First-principles data

crystal	space group	theory	result
CuCo2S4	Fd-3m	r2SCAN	average atomic basin volume of copper from Bader analysis 13.1 Å³; average atomic basin volume of cobalt from Bader analysis 9.0 Å³; average atomic basin volume of sulfur from Bader analysis 18.4 Å³
BaCa3Rh	Imm2	r2SCAN	average atomic basin volume of barium from Bader analysis 37.8 Å³; average atomic basin volume of calcium from Bader analysis 30.2 Å³; average atomic basin volume of rhodium from Bader analysis 58.7 Å³
KMo3O6(PO4)2	P21/m	r2SCAN+U	average atomic basin volume of potassium from Bader analysis 19.3 Å³; average atomic basin volume of molybdenum from Bader analysis 9.7 Å³; average atomic basin volume of phosphorus from Bader analysis 2.7 Å³; average atomic basin volume of oxygen from Bader analysis 15.8 Å³
ZrNiZn2	F-43m	r2SCAN	average atomic basin volume of zirconium from Bader analysis 13.8 Å³; average atomic basin volume of nickel from Bader analysis 15.9 Å³; average atomic basin volume of zinc from Bader analysis 14.5 Å³
RhSbO4	Cmmm	r2SCAN	average atomic basin volume of rhodium from Bader analysis 11.7 Å³; average atomic basin volume of antimony from Bader analysis 9.3 Å³; average atomic basin volume of oxygen from Bader analysis 11.5 Å³
BaBi2CuS4	Cmcm	r2SCAN+rVV10	average atomic basin volume of barium from Bader analysis 26.6 Å³; average atomic basin volume of bismuth from Bader analysis 23.0 Å³; average atomic basin volume of copper from Bader analysis 13.9 Å³; average atomic basin volume of sulfur from Bader analysis 27.0 Å³
Ba3InTi2O9	P-3m1	r2SCAN	average atomic basin volume of barium from Bader analysis 21.3 Å³; average atomic basin volume of indium from Bader analysis 10.9 Å³; average atomic basin volume of titanium from Bader analysis 6.9 Å³; average atomic basin volume of oxygen from Bader analysis 12.9 Å³
Rb2K6Hg3O	C2/m	r2SCAN	average atomic basin volume of rubidium from Bader analysis 48.4 Å³; average atomic basin volume of potassium from Bader analysis 34.0 Å³; average atomic basin volume of mercury from Bader analysis 77.1 Å³; average atomic basin volume of oxygen from Bader analysis 22.6 Å³
Mg4PdGa	C2/c	r2SCAN	average atomic basin volume of magnesium from Bader analysis 8.9 Å³; average atomic basin volume of palladium from Bader analysis 38.2 Å³; average atomic basin volume of gallium from Bader analysis 47.6 Å³
Na2BaCuV2O8	C2/c	r2SCAN+U	average atomic basin volume of sodium from Bader analysis 8.4 Å³; average atomic basin volume of barium from Bader analysis 23.1 Å³; average atomic basin volume of copper from Bader analysis 9.7 Å³; average atomic basin volume of vanadium from Bader analysis 7.4 Å³; average atomic basin volume of oxygen from Bader analysis 15.3 Å³
Rb5NpS6	C2/m	r2SCAN+rVV10	average atomic basin volume of rubidium from Bader analysis 29.1 Å³; average atomic basin volume of neptunium from Bader analysis 16.8 Å³; average atomic basin volume of sulfur from Bader analysis 35.8 Å³
Ta3Nb2Mo2	R-3m	r2SCAN	average atomic basin volume of tantalum from Bader analysis 17.5 Å³; average atomic basin volume of niobium from Bader analysis 15.7 Å³; average atomic basin volume of molybdenum from Bader analysis 18.5 Å³
FeRh2	I41/amd	r2SCAN	average atomic basin volume of iron from Bader analysis 10.3 Å³; average atomic basin volume of rhodium from Bader analysis 14.9 Å³
TlLuBeF6	P21/m	r2SCAN	average atomic basin volume of thallium from Bader analysis 26.9 Å³; average atomic basin volume of lutetium from Bader analysis 11.1 Å³; average atomic basin volume of beryllium from Bader analysis 1.3 Å³; average atomic basin volume of fluorine from Bader analysis 13.6 Å³
Mg11Mn2O13	Immm	r2SCAN+U	average atomic basin volume of magnesium from Bader analysis 4.5 Å³; average atomic basin volume of manganese from Bader analysis 9.1 Å³; average atomic basin volume of oxygen from Bader analysis 13.9 Å³
C2O5F2	P41212	r2SCAN+rVV10	average atomic basin volume of carbon from Bader analysis 3.0 Å³; average atomic basin volume of oxygen from Bader analysis 14.2 Å³; average atomic basin volume of fluorine from Bader analysis 14.4 Å³
Co4TeO8	P-1	r2SCAN+U	average atomic basin volume of cobalt from Bader analysis 8.8 Å³; average atomic basin volume of tellurium from Bader analysis 8.6 Å³; average atomic basin volume of oxygen from Bader analysis 13.3 Å³
MgMnV(PO4)2F2	P-1	r2SCAN+U	average atomic basin volume of magnesium from Bader analysis 4.4 Å³; average atomic basin volume of manganese from Bader analysis 9.7 Å³; average atomic basin volume of vanadium from Bader analysis 7.0 Å³; average atomic basin volume of phosphorus from Bader analysis 2.8 Å³; average atomic basin volume of oxygen from Bader analysis 15.5 Å³; average atomic basin volume of fluorine from Bader analysis 13.5 Å³
Yb2Pd6In13	C2/m	r2SCAN	average atomic basin volume of ytterbium from Bader analysis 17.2 Å³; average atomic basin volume of palladium from Bader analysis 21.2 Å³; average atomic basin volume of indium from Bader analysis 21.2 Å³
Ca3Ag3Zn8	Immm	r2SCAN	average atomic basin volume of calcium from Bader analysis 14.1 Å³; average atomic basin volume of silver from Bader analysis 22.2 Å³; average atomic basin volume of zinc from Bader analysis 19.4 Å³
NbV8Mo3	P3m1	r2SCAN	average atomic basin volume of niobium from Bader analysis 15.9 Å³; average atomic basin volume of vanadium from Bader analysis 12.6 Å³; average atomic basin volume of molybdenum from Bader analysis 18.8 Å³
BaAg12	I4/mmm	r2SCAN	average atomic basin volume of barium from Bader analysis 25.7 Å³; average atomic basin volume of silver from Bader analysis 19.4 Å³
CsCl-type TbMg	-	r2SCAN	average atomic basin volume of terbium from Bader analysis 27.3 Å³; average atomic basin volume of magnesium from Bader analysis 27.7 Å³
LaRhN	P42/mmc	r2SCAN	average atomic basin volume of lanthanum from Bader analysis 20.3 Å³; average atomic basin volume of rhodium from Bader analysis 22.1 Å³; average atomic basin volume of nitrogen from Bader analysis 11.6 Å³